First-principles data

gas-phase reaction Ge2H6 + NH3 → GeH2(GeH3)(NH2) + H2 by transition-state theory on ωB97M-V//PBE0-D3(BJ) (remark: not checked against measurements; the barrier from the reactants' complex may be much higher) -> common logarithm of the pseudo-unimolecular rate constant in s⁻¹ at 200 °C with the co-reactant at 100 Pa -19.1, common logarithm of the pseudo-unimolecular rate constant in s⁻¹ at 300 °C with the co-reactant at 100 Pa -15.2, common logarithm of the pseudo-unimolecular rate constant in s⁻¹ at 400 °C with the co-reactant at 100 Pa -12.4
the gas-phase reaction TiCp(OMe)3 + NH3 → Ti(NH2)(OMe)3 + CpH by transition-state theory on r2SCAN-D4//PBE0-D3(BJ) (remark: not checked against measurements; the barrier from the reactants' complex may be much higher) -> common logarithm of the pseudo-unimolecular rate constant in s⁻¹ at 200 °C with the co-reactant at 100 Pa -8.7, common logarithm of the pseudo-unimolecular rate constant in s⁻¹ at 300 °C with the co-reactant at 100 Pa -6.7, common logarithm of the pseudo-unimolecular rate constant in s⁻¹ at 400 °C with the co-reactant at 100 Pa -5.3
gas-phase reaction Rh(EtCp)(chd) + NH3 → Rh(NH2)(chd) + EtCpH, chd: 1,3-cyclohexadiene by transition-state theory on ωB97M(2)//PBE0-D3(BJ) (remark: not checked against measurements; the saddle lies below the separated products; the barrier from the reactants' complex may be much higher) -> common logarithm of the pseudo-unimolecular rate constant in s⁻¹ at 200 °C with the co-reactant at 100 Pa -17.6, common logarithm of the pseudo-unimolecular rate constant in s⁻¹ at 300 °C with the co-reactant at 100 Pa -14.2, common logarithm of the pseudo-unimolecular rate constant in s⁻¹ at 400 °C with the co-reactant at 100 Pa -11.7
gas-phase reaction WEt6 + NH3 → WEt5(NH2) + C2H6 by transition-state theory on CCSD(T)//PBE0-D3(BJ) (remark: not checked against measurements; the barrier from the reactants' complex may be much higher) -> common logarithm of the pseudo-unimolecular rate constant in s⁻¹ at 200 °C with the co-reactant at 100 Pa -6.2, common logarithm of the pseudo-unimolecular rate constant in s⁻¹ at 300 °C with the co-reactant at 100 Pa -4.7, common logarithm of the pseudo-unimolecular rate constant in s⁻¹ at 400 °C with the co-reactant at 100 Pa -3.6
gas-phase reaction Ge(OEt)4 + HF → GeF(OEt)3 + EtOH by transition-state theory on CCSD(T)//PBE0-D3(BJ) (remark: not checked against measurements; the barrier from the reactants' complex may be much higher) -> common logarithm of the pseudo-unimolecular rate constant in s⁻¹ at 200 °C with the co-reactant at 100 Pa -1.0, common logarithm of the pseudo-unimolecular rate constant in s⁻¹ at 300 °C with the co-reactant at 100 Pa -0.4, common logarithm of the pseudo-unimolecular rate constant in s⁻¹ at 400 °C with the co-reactant at 100 Pa 0.1
the gas-phase reaction MoCl6 + H2O → MoCl5(OH) + HCl by transition-state theory on ωB97M-V//PBE0-D3(BJ) (remark: not checked against measurements; the barrier from the reactants' complex may be much higher) -> common logarithm of the pseudo-unimolecular rate constant in s⁻¹ at 200 °C with the co-reactant at 100 Pa -3.8, common logarithm of the pseudo-unimolecular rate constant in s⁻¹ at 300 °C with the co-reactant at 100 Pa -2.5, common logarithm of the pseudo-unimolecular rate constant in s⁻¹ at 400 °C with the co-reactant at 100 Pa -1.6
gas-phase reaction HfF4 + H2O → HfF3(OH) + HF by transition-state theory on PBE0-D3(BJ) (remark: not checked against measurements; the saddle lies below the separated products; the barrier from the reactants' complex may be much higher) -> common logarithm of the pseudo-unimolecular rate constant in s⁻¹ at 200 °C with the co-reactant at 100 Pa 3.0, common logarithm of the pseudo-unimolecular rate constant in s⁻¹ at 300 °C with the co-reactant at 100 Pa 3.1, common logarithm of the pseudo-unimolecular rate constant in s⁻¹ at 400 °C with the co-reactant at 100 Pa 3.1
gas-phase reaction Sr(iPr-amd)2 + H2O → Sr(OH)(iPr-amd) + HiPr-amd, iPr-amd: N,N'-diisopropylacetamidinato by transition-state theory on r2SCAN-D4//PBE0-D3(BJ) (remark: not checked against measurements; the saddle lies below the separated products; the reactants first form a complex; the barrier from the reactants' complex may be much higher; at the collision or kT/h limit) -> common logarithm of the pseudo-unimolecular rate constant in s⁻¹ at 400 °C with the co-reactant at 100 Pa 6.9
gas-phase reaction Ti(OMe)4 + H2S → Ti(OMe)3(SH) + MeOH by transition-state theory on CCSD(T)//PBE0-D3(BJ) (remark: not checked against measurements; the saddle lies below the separated products; the barrier from the reactants' complex may be much higher) -> common logarithm of the pseudo-unimolecular rate constant in s⁻¹ at 200 °C with the co-reactant at 100 Pa -1.3, common logarithm of the pseudo-unimolecular rate constant in s⁻¹ at 300 °C with the co-reactant at 100 Pa -0.6, common logarithm of the pseudo-unimolecular rate constant in s⁻¹ at 400 °C with the co-reactant at 100 Pa -0.1
gas-phase reaction SbH3 + HF → SbH2F + H2 by transition-state theory on CCSD(T)//PBE0-D3(BJ) (remark: not checked against measurements; the barrier from the reactants' complex may be much higher) -> common logarithm of the pseudo-unimolecular rate constant in s⁻¹ at 200 °C with the co-reactant at 100 Pa -13.8, common logarithm of the pseudo-unimolecular rate constant in s⁻¹ at 300 °C with the co-reactant at 100 Pa -10.6, common logarithm of the pseudo-unimolecular rate constant in s⁻¹ at 400 °C with the co-reactant at 100 Pa -8.4
gas-phase reaction Nb(OtBu)5 + H2O → Nb(OH)(OtBu)4 + tBuOH by transition-state theory on ωB97M(2)//PBE0-D3(BJ) (remark: not checked against measurements; the saddle lies below the separated products; the reactants first form a complex; the barrier from the reactants' complex may be much higher) -> common logarithm of the pseudo-unimolecular rate constant in s⁻¹ at 200 °C with the co-reactant at 100 Pa 3.1, common logarithm of the pseudo-unimolecular rate constant in s⁻¹ at 300 °C with the co-reactant at 100 Pa 2.8, common logarithm of the pseudo-unimolecular rate constant in s⁻¹ at 400 °C with the co-reactant at 100 Pa 2.6
the gas-phase reaction PH3 + H2O → PH2(OH) + H2 by transition-state theory on ωB97M-V//PBE0-D3(BJ) (remark: not checked against measurements; the barrier from the reactants' complex may be much higher) -> common logarithm of the pseudo-unimolecular rate constant in s⁻¹ at 200 °C with the co-reactant at 100 Pa -27.0, common logarithm of the pseudo-unimolecular rate constant in s⁻¹ at 300 °C with the co-reactant at 100 Pa -21.7, common logarithm of the pseudo-unimolecular rate constant in s⁻¹ at 400 °C with the co-reactant at 100 Pa -17.9
gas-phase reaction SiMe(OMe)3 + H2O → Si(OH)(OMe)3 + CH4 by transition-state theory on ωB97M-V//PBE0-D3(BJ) (remark: not checked against measurements; the barrier from the reactants' complex may be much higher) -> common logarithm of the pseudo-unimolecular rate constant in s⁻¹ at 200 °C with the co-reactant at 100 Pa -17.5, common logarithm of the pseudo-unimolecular rate constant in s⁻¹ at 300 °C with the co-reactant at 100 Pa -14.2, common logarithm of the pseudo-unimolecular rate constant in s⁻¹ at 400 °C with the co-reactant at 100 Pa -11.8
gas-phase reaction PEt3 + H2O → PEt2(OH) + C2H6 by transition-state theory on ωB97M-V//PBE0-D3(BJ) (remark: not checked against measurements; the barrier from the reactants' complex may be much higher) -> common logarithm of the pseudo-unimolecular rate constant in s⁻¹ at 200 °C with the co-reactant at 100 Pa -31.2, common logarithm of the pseudo-unimolecular rate constant in s⁻¹ at 300 °C with the co-reactant at 100 Pa -25.3, common logarithm of the pseudo-unimolecular rate constant in s⁻¹ at 400 °C with the co-reactant at 100 Pa -21.1
gas-phase reaction BF3 + H2O → BF2(OH) + HF by transition-state theory on r2SCAN-D4//PBE0-D3(BJ) (remark: not checked against measurements; the barrier from the reactants' complex may be much higher) -> common logarithm of the pseudo-unimolecular rate constant in s⁻¹ at 200 °C with the co-reactant at 100 Pa -3.1, common logarithm of the pseudo-unimolecular rate constant in s⁻¹ at 300 °C with the co-reactant at 100 Pa -2.0, common logarithm of the pseudo-unimolecular rate constant in s⁻¹ at 400 °C with the co-reactant at 100 Pa -1.3
the gas-phase reaction Co(MeCp)2 + H2O → Co(MeCp)(OH) + MeCpH by transition-state theory on r2SCAN-D4//PBE0-D3(BJ) (remark: not checked against measurements; the saddle lies below the separated products; a ground state's spin is unsure; the products need a change of spin; the barrier from the reactants' complex may be much higher) -> common logarithm of the pseudo-unimolecular rate constant in s⁻¹ at 200 °C with the co-reactant at 100 Pa -8.1, common logarithm of the pseudo-unimolecular rate constant in s⁻¹ at 300 °C with the co-reactant at 100 Pa -6.3, common logarithm of the pseudo-unimolecular rate constant in s⁻¹ at 400 °C with the co-reactant at 100 Pa -5.0
gas-phase reaction ZrEt4 + H2O → ZrEt3(OH) + C2H6 by transition-state theory on ωB97M-V//PBE0-D3(BJ) (remark: not checked against measurements; the reactants first form a complex; the barrier from the reactants' complex may be much higher) -> common logarithm of the pseudo-unimolecular rate constant in s⁻¹ at 200 °C with the co-reactant at 100 Pa 3.5, common logarithm of the pseudo-unimolecular rate constant in s⁻¹ at 300 °C with the co-reactant at 100 Pa 3.2, common logarithm of the pseudo-unimolecular rate constant in s⁻¹ at 400 °C with the co-reactant at 100 Pa 3.0
gas-phase reaction SiMe2(NMe2)2 + HF → SiMeF(NMe2)2 + CH4 by transition-state theory on ωB97M(2)//PBE0-D3(BJ) (remark: not checked against measurements; the barrier from the reactants' complex may be much higher) -> common logarithm of the pseudo-unimolecular rate constant in s⁻¹ at 200 °C with the co-reactant at 100 Pa -13.4, common logarithm of the pseudo-unimolecular rate constant in s⁻¹ at 300 °C with the co-reactant at 100 Pa -10.7, common logarithm of the pseudo-unimolecular rate constant in s⁻¹ at 400 °C with the co-reactant at 100 Pa -8.7
gas-phase reaction SiH3Cl + NH3 → SiH3(NH2) + HCl by transition-state theory on r2SCAN-D4//PBE0-D3(BJ) (remark: not checked against measurements; the barrier from the reactants' complex may be much higher) -> common logarithm of the pseudo-unimolecular rate constant in s⁻¹ at 200 °C with the co-reactant at 100 Pa -3.0, common logarithm of the pseudo-unimolecular rate constant in s⁻¹ at 300 °C with the co-reactant at 100 Pa -2.0, common logarithm of the pseudo-unimolecular rate constant in s⁻¹ at 400 °C with the co-reactant at 100 Pa -1.2
gas-phase reaction SiPh(OMe)3 + NH3 → SiPh(NH2)(OMe)2 + MeOH by transition-state theory on ωB97M(2)//PBE0-D3(BJ) (remark: not checked against measurements; the barrier from the reactants' complex may be much higher) -> common logarithm of the pseudo-unimolecular rate constant in s⁻¹ at 200 °C with the co-reactant at 100 Pa -12.6, common logarithm of the pseudo-unimolecular rate constant in s⁻¹ at 300 °C with the co-reactant at 100 Pa -10.1, common logarithm of the pseudo-unimolecular rate constant in s⁻¹ at 400 °C with the co-reactant at 100 Pa -8.3
gas-phase reaction TiI4 + NH3 → TiI3(NH2) + HI by transition-state theory on r2SCAN-D4//PBE0-D3(BJ) (remark: not checked against measurements; the saddle lies below the separated products; the barrier from the reactants' complex may be much higher) -> common logarithm of the pseudo-unimolecular rate constant in s⁻¹ at 200 °C with the co-reactant at 100 Pa -2.1, common logarithm of the pseudo-unimolecular rate constant in s⁻¹ at 300 °C with the co-reactant at 100 Pa -1.0, common logarithm of the pseudo-unimolecular rate constant in s⁻¹ at 400 °C with the co-reactant at 100 Pa -0.3
gas-phase reaction SiMe3(NHSiMe3) + H2O → SiMe2(NHSiMe3)(OH) + CH4 by transition-state theory on ωB97M(2)//PBE0-D3(BJ) (remark: not checked against measurements; the barrier from the reactants' complex may be much higher) -> common logarithm of the pseudo-unimolecular rate constant in s⁻¹ at 200 °C with the co-reactant at 100 Pa -19.3, common logarithm of the pseudo-unimolecular rate constant in s⁻¹ at 300 °C with the co-reactant at 100 Pa -15.7, common logarithm of the pseudo-unimolecular rate constant in s⁻¹ at 400 °C with the co-reactant at 100 Pa -13.1
gas-phase reaction AlHMe2 + NH3 → AlMe2(NH2) + H2 by transition-state theory on ωB97M-V//PBE0-D3(BJ) (remark: not checked against measurements; the barrier from the reactants' complex may be much higher) -> common logarithm of the pseudo-unimolecular rate constant in s⁻¹ at 200 °C with the co-reactant at 100 Pa 1.6, common logarithm of the pseudo-unimolecular rate constant in s⁻¹ at 300 °C with the co-reactant at 100 Pa 1.8, common logarithm of the pseudo-unimolecular rate constant in s⁻¹ at 400 °C with the co-reactant at 100 Pa 2.0
gas-phase reaction SiMe3(OMe) + NH3 → SiMe3(NH2) + MeOH by transition-state theory on r2SCAN-D4//PBE0-D3(BJ) (remark: not checked against measurements; the barrier from the reactants' complex may be much higher) -> common logarithm of the pseudo-unimolecular rate constant in s⁻¹ at 200 °C with the co-reactant at 100 Pa -12.9, common logarithm of the pseudo-unimolecular rate constant in s⁻¹ at 300 °C with the co-reactant at 100 Pa -10.3, common logarithm of the pseudo-unimolecular rate constant in s⁻¹ at 400 °C with the co-reactant at 100 Pa -8.4